Compound; Symmetry; Case; Method; Remark; Work function φ [eV]
tetragonal NiCuTe; P4/nmm; (001) surface, slab thickness = 11.5 Å; GGA-PBEsol; -; 4.28
orthorhombic Pd₆Ag₅Bi; Cmmm; (010) surface, slab thickness = 12.5 Å; optB88-vdW; -; 4.92
tetragonal Sr₂NiH₅; I4mm; (100) surface, slab thickness = 7.8 Å; HSE; -; 2.28
tetragonal Sc₂ZnAl; P4/mmm; (110) surface, slab thickness = 7.0 Å; GGA-PBEsol; -; 3.99
WPt2; -; (010) film, about 8 Å thick, with Pd for the outermost Pt; MS0; -; 4.85
LiCrBr₄; -; neutral Cr on the Li site in a sheet, simulation box of 36 atoms; DFT-LDA; -; 5.36
rhombohedral CaAg₂Ga; R-3m; (11-20) surface, slab thickness = 11.3 Å; DFT-LDA; -; 3.83
HfZr2Cr2N5; C2/m; (100) surface, 10.4 Å film; GGA-PBEsol; -; 3.65
monoclinic Ag₈Cu; C2/m; (001) surface, slab thickness = 10.7 Å; WC; -; 4.18
orthorhombic Pd₂PtGe₂; Cmc2₁; (100) surface, slab thickness = 3.8 Å; HSE; -; 4.76
orthorhombic In₂AlSb₃; Cmc2₁; (010) surface, slab thickness = 9.1 Å; DFT-LDA; -; 4.54
RuAsSe; P21/c; (001) surface, 14.1 Å film; HISS; doubtful; 5.08